First-principles data

Formula; Symmetry; Method; Remark; Heat of formation [eV per atom]; experiment
trigonal Sn4Ge8SeS3Te8; #156; PBE; -; -0.19; -
SbSI; Pnma; TPSS; doubtful: it includes the strain energy of another functional's geometry; -0.37; SbSI (phase not stated): formation enthalpy -25.4 kcal/mol (vapour pressure measurement)
HfTiSe4; C2/m; r2SCAN+D3(BJ); -; -1.41; -
BiSb3SeTe5; Cm; PBE; -; -0.17; -
monoclinic Sn3PbSi4C5Ge3; #6; MACE-MPA-0 (machine-learned potential); -; 0.46; -
monoclinic Na3LiGe8N12; #8; PET-OMat-S (machine-learned potential); -; -0.29; -
InGa3Sb4; Pmm2; PBE+D3(BJ); doubtful: it includes the strain energy of another functional's geometry; -0.08; -
monoclinic Zr4PtPd3Si2Ge2; #6; PET-OMat-S (machine-learned potential); -; -0.99; -